| Crystal | Symmetry | Case | Functional | Remark | Result |
|---|---|---|---|---|---|
| bilayer 3R-MoSe2 with stacking sequence AbA-BcB from bottom to top | - | site order bottom to top, uppercase = anion, E_ext = D/ε0 along +z (up), fixed ions | HSE06 on r2SCAN+rVV10 geometries | not checked against measurements | electronic contribution to the vertical polarizability per unit area over ε_0 (field derivative of the potential step) 11.05 angstrom |
| diamond cubic Si | Fd-3m | In substitutional complexed with a Sn substitutional, charge 0, spin 1/2, about C3v symmetry, nucleus: Si with 4 Si at 2.35 to 2.36 Å, 3.76 Å from the atom with the most spin, mean of 3 alike | HSE | the isotropic part lacks core polarization | ²⁹Si A-tensor principal component of least magnitude -6.25 MHz; ²⁹Si A-tensor principal component of second-largest magnitude -6.79 MHz; ²⁹Si HF tensor principal value Aii (largest in magnitude) -19.5 MHz |
| HCl adsorbed on Si-terminated tetragonal MoSi2(112) precovered with 14.5 O per nm² | - | 1.24 nm² cell | rev-vdW-DF2 | the surface itself rearranges; the layer has a lower arrangement that the search missed; may include a further rebuilding of the surface | total net Bader charge summed over the adsorbate atoms 0.00 e; work-function difference between the surface with and without the adsorbate 0.16 eV; highest harmonic vibrational frequency of the adsorbate 2736 cm-1 |
| amorphous Ga-Zn oxide (Ga:Zn = 5:1) | - | O atom (bonded to 3 Ga at 1.83 to 1.92 Å), defect-free, quenched sample 1 | r²SCAN | such values missed their lab check; a learned potential made the glass | C_Q(¹⁷O) 5.94 MHz; EFG tensor asymmetry 0.37 |
| Zn solute at the (11-22)[1-100] STGB in hcp Ru | - | substitutional at Ru site, 1.06 solute atoms/nm² | r²SCAN | - | nearest-neighbor Zn-Ru distance (shortest) 2.63 angstrom; zinc solute charge by Bader partitioning 0.32 e; grain boundary expansion relative to the clean boundary, measured along the boundary normal 0.00 angstrom |
| bare a-Al2O3 | - | surface O atom (bonded to 2 Al, and to Si of the adsorbate; 0.1 Å above the adsorbate-free surface's top heavy atom) beside reacted SiH4 (split into SiH3 (on O) and H (on Al)), 0.90 nm⁻² coverage | PBEsol ΔSCF on r2SCAN+rVV10 geometries | its lab check passed, but had no case like this; one small patch, and a learned potential made the glass; other products may be lower | O 1s XPS binding energy referred to the vacuum level of the surface before adsorption and calibrated to a single measured peak 537.99 eV; ΔBE(O 1s) vs. the substrate peak 1.10 eV |
| GaMe3 adsorbed on amorphous SiO2 with 4.1 Si-CH3 per nm² | - | coverage 0.69 per nm², reacted: split into GaC2H6 (on O) and CH3 (on Si), 1 Ga-C bond opened | rev-vdW-DF2//r2SCAN+rVV10 | not checked against measurements; one small patch, and a learned potential made the glass; other products may be lower | reactive chemisorption energy, gas-phase reference (negative = exothermic) -1.34 eV |
| Al solute at the Ir Σ5(310)[001] STGB (fcc) | - | 1.07 solute atoms/nm² | GGA-PBEsol | the same calculation in r2SCAN missed its lab check | strongest-binding-site segregation energy, relative to the most stable site in bulk Ir (negative if bound) -0.23 eV |
| amorphous mixed oxide of indium, gallium and zinc in the atomic proportions 1:1:4 | - | O atom (bonded to 1 In, 1 Ga and 1 Zn; 2.60 Å from the defect) at an O vacancy (charge 0; the missing O was bonded to 1 In, 1 Ga and 1 Zn; nearest metals Ga at 1.4 Å, In at 1.8 Å, Zn at 2.5 Å, In at 3.5 Å and In at 3.5 Å) | HSE06 on r2SCAN geometries | such values missed their lab check; a learned potential made the glass | C_Q(¹⁷O) 4.44 MHz |
| the gas-phase dissociative electron attachment e⁻ + NbF4(NHMe) → NbF3(NHMe) + F⁻ | - | - | B2GP-PLYP-D3(BJ)//ωB97X-D3(BJ) | not checked against measurements | Eth (thermochemical, 0 K) 2.07 eV |
| a shorted capacitor of wurtzite AlN (0001) between Ru(0001) electrodes | - | 6 cation planes thick, hcp Ru strained to fit the film, abrupt single-domain model | PBEsol on r2SCAN+rVV10 geometries | the same calculation in r2SCAN+rVV10 missed its lab check; the film is so thin that its interfaces distort its middle; sensitive to the k-mesh; includes any change in the interface's bonding | change in electron barrier height on polarisation reversal (pointing away from the electrode minus towards it) -0.18 eV |
| the gas-phase dissociative electron attachment e⁻ + IrI(CO)2 → IrI(CO)⁻ + CO | - | - | CCSD(T)//ωB97X-D3(BJ) | not checked against measurements | Eth (thermochemical, 0 K) -0.89 eV |
| gas-phase ligand-exchange reaction GeH4 + SiH3N(CH3)2 → GeH3N(CH3)2 + SiH4 | - | - | transition-state theory with Eckart tunneling on ωB97M-V//ωB97X-D3(BJ) | not checked against measurements | log10(k∞/k_coll) at 100 °C -24.9; log10(k∞/k_coll) at 200 °C -20.6; log10(k∞/k_coll) at 300 °C -17.8; log10(k∞/k_coll) at 400 °C -15.8 |
| gaseous BH3(AsH3)⁺ | - | doublet, cation of: (arsine)trihydridoboron | ωB97X-D3(BJ) | - | minimum center–ligand bond length r(B–H) 1.178 angstrom; longest center-to-ligand B–H distance 1.279 angstrom; R_B–As 2.013 angstrom; smallest angle between B–As and B–H bonds at the same B atom 114 deg; widest As–B–H angle 122 deg; smallest H–B–H valence angle 49 deg |
| wurtzite-type GaN substituted with zinc on 12.5% of the cation sites and compensating nitrogen vacancies on 4.17% of the nitrogen sites | - | cell and ions relaxed to zero stress, single Ga42Zn6N46 SQS cell | r2SCAN+rVV10 | not checked against measurements | electromechanical coupling factor kt² 1.9 % |
| protonolysis reaction Rh(CH2CHCH2)3(g) + CH3OH(g) → Rh(CH2CHCH2)2(CH3O)(g) + CH3CHCH2(g) | - | - | PW6B95-D3(BJ)//ωB97X-D3(BJ) | the same calculation in ωB97M-V missed its lab check on transition metals' reaction enthalpies | ΔH of reaction at 298 K 59.1 kJ mol⁻¹ |
| surface-bound AlBrI2 on aluminum-terminated Al3Ti(110) | - | - | rev-vdW-DF2 | - | shortest interfacial Al–Ti bond, adsorbate Al to surface Ti 2.66 angstrom; shortest bond between an Al atom of the adsorbate and an Al atom of the surface 2.88 angstrom; shortest interfacial Br–Al bond, adsorbate Br to surface Al 2.56 angstrom; shortest interfacial I–Al bond, adsorbate I to surface Al 2.87 angstrom; intramolecular Al–Br bond length of the adsorbed species 2.56 angstrom; length of the longest Al-I bond within the adsorbed species 2.75 angstrom |
| a-InGaZnO4 (cooling rate 3 K/ps) | - | In atom (bonded to 5 O; 3.28 Å from the defect) at an O vacancy holding two H (charge +2; as one H on metal and a hydroxyl; the missing O was bonded to 3 In and 1 Zn; nearest metals In at 2.1 Å, In at 2.1 Å, In at 2.6 Å, Zn at 2.7 Å and Ga at 3.2 Å) | r²SCAN | such values missed their lab check, which had only other elements; a learned potential made the glass | indium-115 quadrupolar coupling C_Q -130 MHz; EFG tensor asymmetry 0.35 |
| reaction Co(EtCp)2* + O* → Co(cyclo[C(CHCH3)CHCHCHCH])(EtCp)* + OH* on Co(0001) | - | - | r2SCAN+rVV10//rev-vdW-DF2 | this method puts whole depositions too far uphill; its magnetic state may differ from rev-vdW-DF2's | reaction energy E_rxn, non-interacting separate adsorbates -0.95 eV |
| wurtzite-type AlN with scandium substituted on 33.3% of the cation sites | - | (0001) film with εxx = εyy = +2% in the film plane, one Al32Sc16N48 SQS supercell, all dipoles reversed together via the layered hexagonal structure | r2SCAN+rVV10 | - | average volume per cation in the transition-state structure 21.07 Å^3; (c/a)_TS 1.321; calculated VBM–CBM gap (at the transition state) 1.74 eV |
| zero-bias MIM junction of FE ZrO2(001) (Pca2_1) with Al(111) on both sides | - | 8 cation layers thick, fcc Al strained to match the film, abrupt interfaces, single domain, polarization referenced to cubic fluorite | self-consistent HSE06 on r2SCAN+rVV10 geometries | not checked against measurements; the electrode is strained by up to 6.5%; a hybrid is unreliable in the metal | out-of-plane electric field in the film (negative when opposite to the polarization) 0.6 MV/cm |
| single Ru atom on freestanding pristine monolayer 1H-MoTe2 | - | at the transition state for crossing the sheet | r2SCAN+rVV10 | - | deformation energy of the sheet 2.55 eV |
| encounter complex of MoF6 and (CH3)2NNH2 in the gas-phase protolysis yielding Mo(CH3N(CH3)NH)F5 and HF | - | singlet state | ωB97X-D3(BJ) | - | entropy with respect to the infinitely separated reactants (298 K, 1 bar) -194.8 J/(mol K); net Hirshfeld charge on the first reactant moiety -0.25 e |
| In4AsP3 | P-43m | interstitial Al, an ordered alloy | HSE | - | r_min(Al–P), charge state q = +3 2.43 angstrom; r_min(Al–P), charge state q = +2 2.46 angstrom; r_min(Al–P), charge state q = +1 2.49 angstrom |